Simulation summary

Compound & Space group & Theory & Pugh ratio (K/G) & Longitudinal sound velocity v$_{L}$ [km/s] & Transverse sound velocity [km/s] & Average elastic wave velocity v$_{m}$ [km/s] & θ$_{Debye}$ [K] & Minimum lattice thermal conductivity κ$_{min}$ [W m-1 K-1] \\
\hline
C$_{14}$H$_{22}$Cu$_{3}$O$_{16}$S$_{2}$ & P$\bar{1}$ & r2SCAN+rVV10 & 2.99 & 3.69 & 1.77 & 2.00 & 278 & 0.88 \\